First-principles data

| crystal | symmetry | system | method | remark | result |
|---|---|---|---|---|---|
| TaCrGaC | P-6m2, No. 187 | - | HSE12 | - | density of states N(E) averaged over approximately E_F ± 0.4 eV 0.249 states/eV per atom; spin polarization near E_F 42.72 %; largest atomic spin magnetic moment 2.504 Bohr magnetons |
| Mg2Ni3In3 | P6_3/mcm, No. 193 | neutral Ni antisite on the Mg site, 32-atom cell | HSE | - | density of states N(E) averaged over approximately E_F ± 0.4 eV 0.346 states/eV per atom |
| Pt4Sn | C2/c, No. 15 | neutral Pt antisite on the Sn site, 30-atom cell | GGA-PBEsol | - | density of states N(E) averaged over approximately E_F ± 0.4 eV 0.761 states/eV per atom |
| ordered BaIn2.5Al1.5 | P-4m2, No. 115 | neutral Al vacancy (5-fold site), 30-atom cell | r2SCAN+SOC | - | density of states N(E) averaged over approximately E_F ± 0.4 eV 0.328 states/eV per atom |
| HfTi2NbN4 | P4mm | neutral Ti vacancy (site 1 of 2), 32-atom cell | rev-vdW-DF2 | - | density of states N(E) averaged over approximately E_F ± 0.4 eV 0.390 states/eV per atom |
| Ag2ZnAsS4 | I-4, No. 82 | neutral Ag antisite on the As site, 32-atom cell | HSE12s | - | density of states N(E) averaged over approximately E_F ± 0.4 eV 0.161 states/eV per atom |
| Li2ReO3 | R-3c, No. 167 | vanadium-on-Re substitution, 1 in 8 | r²SCAN | - | density of states N(E) averaged over approximately E_F ± 0.4 eV 0.179 states/eV per atom; spin polarization near E_F 74.87 %; cell spin magnetic moment 21.98 Bohr magnetons; largest atomic spin magnetic moment 1.750 Bohr magnetons |
| Pt2Te | P6_3/mmc, No. 194 | P-on-Te substitution, 1 in 8 | WC | - | density of states N(E) averaged over approximately E_F ± 0.4 eV 0.441 states/eV per atom |
| B20 PdAl | - | Cu-on-Pd substitution, 1 in 16 | r²SCAN | - | density of states N(E) averaged over approximately E_F ± 0.4 eV 0.213 states/eV per atom |
| Au4Zn3In | Pmma | Al substituting for In, 1 in 4 | GGA-PBEsol | - | density of states N(E) averaged over approximately E_F ± 0.4 eV 0.245 states/eV per atom |
| Sc8C3Se4O | R-3m | - | HSE | - | density of states N(E) averaged over approximately E_F ± 0.4 eV 0.241 states/eV per atom |
| WMoCr | P3m1, No. 156 | neutral Cr vacancy (next to 3 Cr, 5 Mo and 6 W), 36-atom cell | r2SCAN+rVV10 | - | density of states N(E) averaged over approximately E_F ± 0.4 eV 0.571 states/eV per atom |
| Nb9AlB17 | C2/m, No. 12 | close pair | r²SCAN | - | density of states N(E) averaged over approximately E_F ± 0.4 eV 0.333 states/eV per atom; pair binding energy (negative = bound) 0.372 eV |
| ordered Sr0.5Ca0.5IrIn4 | Pmm2, No. 25 | - | LDA | - | density of states N(E) averaged over approximately E_F ± 0.4 eV 0.267 states/eV per atom; SrIrIn4–CaIrIn4 mixing energy (Pmma endmembers as reference) 1.394 meV/atom |
| Ba4ZnAl | P4/mmm, No. 123 | neutral Zn vacancy, 24-atom cell | HSE | - | density of states N(E) averaged over approximately E_F ± 0.4 eV 0.865 states/eV per atom |
| InCu3O2 | Ibam, No. 72 | neutral Cu antisite on the In site, 36-atom cell | GGA-PBEsol | - | density of states N(E) averaged over approximately E_F ± 0.4 eV 0.148 states/eV per atom |
| BaFeRhP2 | I-4m2, No. 119 | neutral Ba vacancy, 25-atom cell | r2SCAN+rVV10 | - | density of states N(E) averaged over approximately E_F ± 0.4 eV 0.356 states/eV per atom |
| Co3Si | P6_3/mmc, No. 194 | In-on-Si substitution, 1 in 6 | r²SCAN | doubtful: the cells may be in different spin or electronic states, so their differences needn't come from the stated change | density of states N(E) averaged over approximately E_F ± 0.4 eV 0.944 states/eV per atom |
| Ca4PtBiO | I4mm, No. 107 | - | optB88-vdW | - | density of states N(E) averaged over approximately E_F ± 0.4 eV 0.330 states/eV per atom |
| Ti2IrCo2PtAl2 | P-4m2, No. 115 | Fe-on-Co substitution (site 2 of 2), 25% Fe | HSE | - | density of states N(E) averaged over approximately E_F ± 0.4 eV 0.251 states/eV per atom; spin polarization near E_F 86.07 %; cell spin magnetic moment 5 Bohr magnetons; largest atomic spin magnetic moment 1.786 Bohr magnetons |
| WOBr2I2 | C2/m, No. 12 | Se-on-Br substitution, 1 in 10 | LDA | - | density of states N(E) averaged over approximately E_F ± 0.4 eV 0.343 states/eV per atom |
| RhCu | P4/nmm, No. 129 | - | rev-vdW-DF2 | - | density of states N(E) averaged over approximately E_F ± 0.4 eV 0.985 states/eV per atom |
| RhCoNiAl | I-4m2 | - | r²SCAN | - | density of states N(E) averaged over approximately E_F ± 0.4 eV 0.730 states/eV per atom; spin polarization near E_F -58.30 %; largest atomic spin magnetic moment 1.840 Bohr magnetons |
| WV2O6 | P42/mnm | Cd substituting for W, 1 in 4 | GGA-PBEsol | - | density of states N(E) averaged over approximately E_F ± 0.4 eV 0.494 states/eV per atom; spin polarization near E_F 65.44 %; cell spin magnetic moment 11.94 Bohr magnetons; largest atomic spin magnetic moment 1.258 Bohr magnetons |